{"formula": "dissociative attachment of a free electron to WS2 (gas phase, products WS⁻ and S)", "xc": "CCSD(T)//ωB97X-D3(BJ)", "remark": "not checked against measurements; a ground state's spin is unsure", "thermochemical onset at 0 K [eV]": 3.53}
{"formula": "gas-phase dissociative ionization e⁻ + ScCl3(SMe2) → ScCl2(SMe2) + Cl⁺ + 2 e⁻", "xc": "PBE0-D3(BJ)//ωB97X-D3(BJ)", "remark": "not checked against measurements", "thermochemical onset at 0 K [eV]": 18.26}
{"formula": "gas-phase dissociative ionization e⁻ + GeMe2Cl2 → GeMeCl2⁺ + CH3 + 2 e⁻", "xc": "B2GP-PLYP-D3(BJ)//ωB97X-D3(BJ)", "remark": "not checked against measurements", "thermochemical onset at 0 K [eV]": 10.98}
{"formula": "reaction AcOH(g) + e⁻ → CH3CO⁺(g) + OH(g) + 2e⁻", "case": "parent molecule: acetic acid", "xc": "PBE0-D3(BJ)//ωB97X-D3(BJ)", "thermochemical onset at 0 K [eV]": 11.65}
{"formula": "loss of Cl⁻ from TiCl2I on gas-phase electron attachment to leave neutral TiClI", "xc": "PBE0-D3(BJ)//ωB97X-D3(BJ)", "remark": "not checked against measurements", "thermochemical onset at 0 K [eV]": 0.88}
{"formula": "gas-phase dissociative ionization e⁻ + AlMe(Me-amd) → Al(Me-amd) + CH3⁺ + 2 e⁻", "case": "Me-amd: N,N'-dimethylacetamidinato", "xc": "B2GP-PLYP-D3(BJ)//ωB97X-D3(BJ)", "remark": "not checked against measurements", "thermochemical onset at 0 K [eV]": 11.79}
{"formula": "gas-phase dissociative electron attachment e⁻ + SiCl2(NHtBu) → SiCl2⁻ + NHtBu", "xc": "PBE0-D3(BJ)//ωB97X-D3(BJ)", "remark": "not checked against measurements", "thermochemical onset at 0 K [eV]": 1.33}
{"formula": "gas-phase dissociative ionization e⁻ + GeH3(tBu) → GeH2(tBu)⁺ + H + 2 e⁻", "xc": "PBE0-D3(BJ)//ωB97X-D3(BJ)", "remark": "not checked against measurements", "thermochemical onset at 0 K [eV]": 10.40}
{"formula": "dissociative attachment of a free electron to MnO2Cl (gas phase, products MnO2⁻ and Cl)", "xc": "B2GP-PLYP-D3(BJ)//ωB97X-D3(BJ)", "remark": "not checked against measurements; a ground state's spin is unsure; spin-contaminated", "thermochemical onset at 0 K [eV]": 1.22}
{"formula": "gas-phase electron-impact dissociative ionization e + GeCl2 → GeCl⁺ + Cl + 2e", "xc": "r2SCAN-D4//ωB97X-D3(BJ)", "remark": "not checked against measurements", "thermochemical onset at 0 K [eV]": 11.60}
{"formula": "the gas-phase dissociative electron attachment e⁻ + ZnMe(GeH3) → Zn(GeH3)⁻ + CH3", "xc": "ωB97M-V//ωB97X-D3(BJ)", "remark": "not checked against measurements", "thermochemical onset at 0 K [eV]": 1.51}
{"formula": "gas-phase dissociative ionization e⁻ + SH(OiPr) → S(OiPr)⁺ + H + 2 e⁻", "xc": "ωB97M-V//ωB97X-D3(BJ)", "remark": "not checked against measurements", "thermochemical onset at 0 K [eV]": 11.65}